{"formula": "MoCu", "sg": "P4/mmm", "case": "substitutional W impurity at the Mo site, 1 in 16", "xc": "DFT (LDA)", "D(E) averaged from about 0.4 eV below to about 0.4 eV above EF [states/eV per atom]": 0.659}
{"formula": "L12 TaCo3", "sg": "Pm-3m", "case": "Nb substituting for Co, 1 in 24", "xc": "DFT-PBEsol", "D(E) averaged from about 0.4 eV below to about 0.4 eV above EF [states/eV per atom]": 1.052}
{"formula": "Au4Ag7Sb", "sg": "C2/m", "xc": "PET-OMAD-S (machine-learned potential)", "formation energy from the elements [eV/atom]": 0.0}
{"formula": "TiNiSi", "sg": "P-62m", "case": "Ga substituting for Si (next to 3 Ni and 6 Ti), 1 in 9", "xc": "DFT (LDA)", "D(E) averaged from about 0.4 eV below to about 0.4 eV above EF [states/eV per atom]": 0.722}
{"formula": "InAl3As3Sb", "sg": "Pm", "case": "substitutional Zn impurity at the Al site (next to 4 As), 1 in 12", "xc": "r2SCAN+D3(BJ)-ATM", "energy of substitution [eV]": 1.0}
{"formula": "Ti4Cr2C3N3", "sg": "P3m1", "case": "neutral Cr-on-Ti antisite (site 4 of 4), 48-atom cell, from the pure elements", "xc": "MACE-MPA-0 (machine-learned potential)", "formation energy E_f [eV]": 1.6}
{"formula": "Mg4Rh7As6", "sg": "Im-3m", "xc": "AM05", "D(E) averaged from about 0.4 eV below to about 0.4 eV above EF [states/eV per atom]": 0.351}
{"formula": "Mg5Y", "sg": "R32", "case": "(10-10) surface, 9.6 Å film", "xc": "vdW-DF-C09", "D(E) averaged from about 0.2 eV below to about 0.2 eV above EF [states/eV per atom]": 0.769}
{"formula": "SrPt2CuSi2", "case": "(10-10) film, about 11 Å thick (on the ordered crystal's own axes)", "xc": "DFT-PBEsol", "calculated bandgap energy [eV]": 0.0}
{"formula": "Sc2Cu2Sn(110) surface", "sg": "Cmmm", "case": "11.8 Å film", "xc": "hybrid DFT (HSE06)", "remark": "doubtful: it includes the strain energy of another functional's geometry", "surface energy per unit area [J/m²]": 1.5}
{"formula": "Ba3SrV2O8", "sg": "Amm2", "xc": "DFT-PBEsol", "calculated bandgap energy [eV]": 0.0}
{"formula": "MgMnSn4", "sg": "Fmmm", "case": "neutral Mn vacancy defect, 24-atom cell, from the pure elements", "xc": "DFT (r2SCAN)", "formation energy E_f [eV]": 0.8}
{"formula": "InGaB2As2P2", "sg": "P1", "xc": "MACE-MPA-0+D3(BJ) (machine-learned potential)", "mixing energy relative to InGaB2As4 and InGaB2P4 in the Cm structure [meV atom⁻¹]": 7.111}
{"formula": "delafossite PtCoO2", "case": "substitutional Zr impurity at the Pt site, 1 in 7", "xc": "r2SCAN+rVV10", "D(E) averaged from about 0.4 eV below to about 0.4 eV above EF [states/eV per atom]": 0.284}
{"formula": "RuPdGa2(110) surface", "sg": "Fm-3m", "case": "10.7 Å film", "xc": "HSEsol", "calculated bandgap energy [eV]": 0.0}
{"formula": "CdGa2SnO6(001) surface", "sg": "C2/c", "case": "8.3 Å film", "xc": "hybrid DFT (HSE06)", "calculated Eg^dir [eV]": 2.421}
{"formula": "In5Sn2Bi4", "sg": "P2/m", "case": "neutral In vacancy (site 3 of 3), 33-atom cell", "xc": "DFT (r2SCAN)", "D(E) averaged from about 0.4 eV below to about 0.4 eV above EF [states/eV per atom]": 0.463}
{"formula": "Mg3ScNi4(110) surface", "sg": "P4/mmm", "case": "6.5 Å film", "xc": "DFT (r2SCAN)", "surface energy per unit area [J/m²]": 1.4}
{"formula": "Ca2Y3S6", "sg": "C2/m", "case": "neutral Ca vacancy defect, 33-atom cell, from the pure elements", "xc": "DFT-PBEsol", "formation energy E_f [eV]": 2.8}
{"formula": "Sc5Ge3", "sg": "P63/mcm", "xc": "DFT (r2SCAN)", "D(E) averaged from about 0.4 eV below to about 0.4 eV above EF [states/eV per atom]": 0.579}
{"formula": "V5Al3", "sg": "C2/m", "case": "substitutional Nb impurity at the vanadium site (next to 4 Al and 8 V), 1 in 20", "xc": "hybrid DFT (HSE06)", "energy of substitution [eV]": 0.2}
{"formula": "Sr2Ag(101) surface", "sg": "I4/mcm", "case": "10.5 Å film", "xc": "r2SCAN+SOC", "remark": "doubtful: it includes the strain energy of another functional's geometry", "surface energy per unit area [J/m²]": 0.4}
{"formula": "B2NP(110) surface", "sg": "Pmc21", "case": "12.5 Å film", "xc": "HSE12", "valence band maximum below the vacuum level [eV]": 5.8}
{"formula": "Hf2ZnN", "case": "(11-20) film, about 10 Å thick (on the ordered crystal's own axes)", "xc": "DFT (r2SCAN)", "workfunction [eV]": 3.4}